Calculated properties

Al3Sc2YN6 (P3m1) by PET-OMAD-S (machine-learned potential) -> energy of formation -1.56 eV per atom
PbNi5 (Cmmm) by DFT-PBEsol -> energy of formation 0.13 eV per atom
LiIrS2 (P-3m1) by DFT-r2SCAN -> energy of formation -0.91 eV per atom
Ta2ZrSi2 (P4/mbm) by DFT-HSE06 -> energy of formation -0.76 eV per atom
Mg4Al (Immm) by optPBE-vdW -> energy of formation 0.00 eV per atom
Al4Ni2ScCa (Amm2) by DFT-r2SCAN -> energy of formation -0.56 eV per atom
Ga2PtSrSi (I4mm) by DFT-r2SCAN -> energy of formation -0.73 eV per atom
HfPtGa (P-6m2) by PET-OMat-S (machine-learned potential) -> energy of formation -0.83 eV per atom
AlInS3 (Cc) by DFT-HSE06 -> energy of formation -0.93 eV per atom
Ti2SSeTe2 (Pm) by BEEF-vdW -> energy of formation -0.97 eV per atom
AlTi (Pnma) by r2SCAN-L -> energy of formation -0.42 eV per atom [expt.: AlTi (L10 (γ), P4/mmm): formation enthalpy -75.3 kJ/mol, or -0.39 eV/atom (298 K)]
Al2PtRu3Ti2 (P4/mmm) by DFT (LDA) -> energy of formation -0.86 eV per atom
TiIrMgAl (F-43m) by DFT-r2SCAN -> energy of formation -0.75 eV per atom
AlBAsSb (Pmm2) by DFT-r2SCAN -> energy of formation 0.09 eV per atom
InCaSr2N (P4/mmm) by LAK -> energy of formation -0.60 eV per atom
CdMgTe2 (Amm2) by rSCAN (remark: doubtful: it includes the strain energy of another functional's geometry) -> energy of formation -0.73 eV per atom
RuNb5 (P4/mmm) by DFT-HSE06 -> energy of formation -0.19 eV per atom
IrFe3Sc2 (R-3m) by DFT-HSE06 (remark: doubtful) -> energy of formation -0.52 eV per atom
Ga3ZnLu (I4mm) by DFT-r2SCAN -> energy of formation -0.34 eV per atom
MoCu (Amm2) by DFT-PBEsol -> energy of formation 0.27 eV per atom
Mn3V6Ti2Hf (Immm) by DFT-PBEsol -> energy of formation -0.13 eV per atom
Al3Co6CrV2 (Immm) by r2SCAN+rVV10 -> energy of formation -0.39 eV per atom
Zr4AlSn (I422) by mBEEF (remark: doubtful: it includes the strain energy of another functional's geometry) -> energy of formation -0.47 eV per atom
Ag2SrSiSe4 (I-42m) by DFT-PBEsol -> energy of formation -0.72 eV per atom
LaBaO (P4/nmm) by DFT-HSE06 -> energy of formation -1.91 eV per atom
n = 2 Ruddlesden–Popper Hf2Ba3S7 by revTPSS (remark: doubtful: it includes the strain energy of another functional's geometry) -> energy of formation -2.00 eV per atom
Hf2NbZn (P4/mmm) by DFT-PBEsol -> energy of formation -0.09 eV per atom
MoW2S3Se3 (Cm) by SCAN+rVV10 (remark: doubtful: it includes the strain energy of another functional's geometry) -> energy of formation -0.75 eV per atom
AlPdCuZr (F-43m) by r2SCAN+SOC -> energy of formation -0.63 eV per atom
Al3InN2As2 (P3m1) by DFT (LDA) -> energy of formation -0.45 eV per atom
Al3GaInSb5 (R3m) by DFT-r2SCAN -> energy of formation -0.24 eV per atom
Ti2Hf2O (P-3m1) by LAK -> energy of formation -1.05 eV per atom